Simulation summary

Formula & Method & Remark & C-H distance in the transition state (breaking bond) [Å] & H-O distance in the transition state (forming bond) [Å] & Magnitude of the transition state's imaginary frequency (rigid slab) [cm-1] & Net Bader charge on the adsorbate in the transition state [e] & Zero-point correction to the forward barrier [eV] \\
\hline
Ru(CH$_2$CHCHCH$_2$)(CO)$_3$* + O* → Ru(CH$_2$CHCHCH)(CO)$_3$* + OH* on Ru(0001) & rev-vdW-DF2 & a much lower path may exist & 1.45 & 1.20 & 1426 & -1.54 & -0.11 \\
c-[CCH$_2$CH(O)CHCHCH]* + O* → c-[CCHCH(O)CHCHCH]* + OH* on Mo(110) & rev-vdW-DF2 & - & 1.65 & 1.22 & 1332 & -2.70 & -0.19 \\